manganous bromide (MnBr2) (P6_3mc, no. 186), neutral vacancy on the bromine sublattice (site 2 of 2), 24-atom simulation cell | r2SCAN+rVV10 | total spin magnetic moment of the cell 39 Bohr magnetons | largest atomic spin magnetic moment 4.518 Bohr magnetons
Cu2ZnCdGa2S6 (P1, no. 1) | HSE06 hybrid DFT | mean separation ⟨d⟩ between zinc and its 4 closest neighbors 2.350 Å
CsVCl6 (C2/m, no. 12) | DFT (PBEsol) (remark: without LO-TO splitting) | maximum zone-center phonon frequency (no LO-TO splitting) 343 cm^-1
FePt2Ga (100) (I4/mmm, no. 139), film 7.8 angstroms in thickness | DFT (PBEsol) | D(E) averaged from about 0.2 eV below to about 0.2 eV above E_F 0.841 states/eV per atom | largest atomic spin magnetic moment 3.144 Bohr magnetons
In7P5As2 (I-4m2), Ge substituting for In (site 2 of 4), 1 in 14 | HSE06 hybrid DFT | calculated largest spacing between adjacent energy levels near the Fermi level 0.693 eV | calculated energy gap between occupied and unoccupied states 0.000 eV
La8SnBi4Te3 (R-3m) | vdW-DF3-opt1 | D(E) averaged from about 0.4 eV below to about 0.4 eV above E_F 0.397 states/eV per atom
Os4Si3Ge (R3, no. 146) | r2SCAN meta-GGA | volume per atom 14 A^3/atom
Ba3Ti2MnO9 (P-3m1, no. 164), neutral vacancy on the barium sublattice (site 1 of 2), 45-atom simulation cell | r2SCAN+rVV10 | largest atomic spin magnetic moment 2.549 Bohr magnetons
Cd3SeTe2 (P-4m2), S substituting for Te (site 2 of 3), 1 in 8 | HSE06 hybrid DFT | calculated largest spacing between adjacent energy levels near the Fermi level 1.358 eV | calculated energy gap between occupied and unoccupied states 1.358 eV
Ge3Si5 (I-42m, no. 121), phosphorus replacing germanium (site 1 of 2), 1/12 substitution | HSE06 hybrid DFT (remark: doubtful: it includes the strain energy of another functional's geometry) | substitution energy E_sub 0.5 eV
Ta4FeCu (P4/mcc, no. 124), chromium replacing iron, 1/4 substitution | WC (remark: doubtful: it includes the strain energy of another functional's geometry) | substitution energy E_sub 0.9 eV
Ag2Zn2InGaS6 (P1, no. 1) | PET-OMAD-S (machine-learned potential) | G_Hill 22.35 GPa | VRH Young's modulus 60.32 GPa | maximum phonon frequency at Γ (simulation cell) 361.1 cm^-1 | AgZnGaS3–AgZnInS3 mixing energy (Cm endmembers as reference) 1.616 meV per atom | ν_H 0.350 | polycrystalline longitudinal elastic wave velocity v_l 4.535 km s⁻¹
TiNi4P2 (P42/mnm), (001) surface, 3.5 Å film | HISS | D(E) averaged from about 0.2 eV below to about 0.2 eV above E_F 0.599 states/eV per atom
Pt4Ni (I4/m, no. 87) | DFT (PBEsol) | volume per atom 14 A^3/atom
Cs2Pb2STe2 (C2/m), (010) surface, 7.9 Å film | GAM | E_vac − E_VBM 3.9 eV
MnFe (P-3m1, no. 164) | DFT (PBEsol) | D(E) averaged from about 0.4 eV below to about 0.4 eV above E_F 1.162 states/eV per atom | mixing enthalpy (reference states: Fe and Mn, both in space group P6/mmm) -42.02 meV per atom
CsTaP2O8 (C2/m, no. 12), fluorine replacing oxygen (site 2 of 3), 1/24 substitution | r2SCAN meta-GGA | total spin magnetic moment of the cell 1 Bohr magnetons | largest atomic spin magnetic moment 0.204 Bohr magnetons
LiMnAsO5 (P-1), neutral Li vacancy, 32-atom cell, from the pure elements | r2SCAN meta-GGA | formation energy 5.1 eV
γ-tellurium(IV) oxide, selenium replacing oxygen (next to 1 Te), 1/16 substitution | SevenNet-0+D3(BJ) (machine-learned potential) | substitution energy E_sub 2.6 eV
Nb6WCN6 (P3m1, no. 156) | HSE06 hybrid DFT | formation energy per atom -1.1 eV/atom
Zr2PdZn2 (P4/mbm, no. 127) | DFT (PBEsol) | a 6.680 Å | cell parameter along the c axis 3.867 Å | calculated density 8.077 g cm⁻³ | average nearest-neighbor distance 2.584 Å | shortest interatomic distance d_min 2.457 Å
ramsdellite TiO2 (Pnma), Sb substituting for Ti, 6.25% Sb | HISS | calculated largest spacing between adjacent energy levels near the Fermi level 3.135 eV | calculated energy gap between occupied and unoccupied states 1.780 eV | total spin magnetic moment of the cell 1 Bohr magnetons | largest atomic spin magnetic moment 0.364 Bohr magnetons [experimental value: undoped TiO2 (phase not stated): band gap 3.0 eV (bulk)]
YSeF (P63/mmc), (10-10) surface, 10.5 Å film | HSE06 hybrid DFT | calculated electronic band gap 2.9 eV
Pb4Cd2Te5Se (C2/m) | r2SCAN meta-GGA | calculated density 7.697 g cm⁻³ | average nearest-neighbor distance 3.035 Å | a 7.836 Å | lattice parameter b 13.33 Å | cell parameter along the c axis 7.832 Å | lattice parameter β (conventional cell) 111.0 degrees